Compound; System; Method; Remark; Migration barrier at a hydrostatic volume change of -1.5% [eV]; Migration barrier at a hydrostatic volume change of +1.5% [eV]; Migration barrier at -2% biaxial strain in the (001) plane [eV]; Migration barrier at +2% biaxial strain in the (001) plane [eV]; Migration barrier at -1% strain under uniaxial stress along [100] of the tetragonal cell in the most favourable orientation [eV]; Migration barrier at +1% strain under uniaxial stress along [100] of the tetragonal cell in the most favourable orientation [eV]
CuAu-type As2GaIn; interstitial chlorine diffusion, an ordered alloy, path: the lowest for long-range travel within one plane, charge +1; r2SCAN; "a rival form or path lies close; not checked against measurements"; 1.189; 1.160; 1.280; 1.071; 1.189; 1.140